Computed values

1. Mg8TiCd8Sn15P32 in P-4: HSEsol net magnetization 0.0 Bohr magnetons per atom
2. ZrAl2 in Fd-3m: r2SCAN D_calc 4.57 g/cm³, ΔE vs. competing phases -53 meV per atom, energy of cohesion 4.90 eV atom⁻¹, total DOS at the Fermi energy 0.21 per eV per atom; vs experiment: ZrAl2 (C14, MgZn2 type Laves phase, P63/mmc): density 4.56 g/cm³ (calculated from X-ray cell)